DFT results

| Formula | Symmetry | Functional | Mixing energy relative to Ti2TaNi and Ti2TaCo in the P4/mmm structure [meV atom⁻¹] |
|---|---|---|---|
| Ti4Ta2CoNi | P4/mmm, no. 123 | RPA@r²SCAN | 8.399 |